First-principles data

PET-MAD-S 1.6 (machine-learned potential) gives AgIn8 (I4/mmm, no. 139) (remark: without LO-TO splitting) a top optical phonon of 112 cm-1.
PBEsol predicts that Zr2Ta3Si4 (P21/c, no. 14) (remark: without LO-TO splitting) has a top optical phonon of 463 cm-1.
rigid-ion Morse (force field) gives ScAlO3 (P21/m) (remark: without LO-TO splitting) a top optical phonon of 858 cm-1.
MACE-MPA-0 (machine-learned potential) predicts that ScZr4Co5 (P4/mmm, no. 123) (remark: without LO-TO splitting) has a top optical phonon of 223 cm-1.
PBEsol gives CaCo2BP (I4mm) (remark: without LO-TO splitting) a top optical phonon of 535 cm-1.
EAM (force field) predicts that FePtCu2 (P4mm, no. 99) (remark: without LO-TO splitting) has a top optical phonon of 272 cm-1.
PBEsol gives TlCdCrCl6 (P312) (remark: without LO-TO splitting) a top optical phonon of 318 cm-1.
MACE-MPA-0 (machine-learned potential) predicts that AgBiOSe (P4/nmm, no. 129) (remark: without LO-TO splitting) has a top optical phonon of 385 cm-1.